DFT results

r2SCAN+rVV10 predicts that the reaction C5HF6O2* + H2O → Hhfac + OH* at a full inhibitor layer of hexafluoroacetylacetone (enol) (bound by Hhfac → C5HO2F6* + ½ H2; 2.5 per nm²) on clean ruthenium (0001) surface (1.57 nm² cell) has a F-Ru distance at the transition state (a bond that the reaction breaks) of 2.50 Å, a lower bound on the transition state's imaginary frequency of 77 cm-1 and a zero-point correction to the transition-state energy (relative to the separated reactants) of 0.13 eV.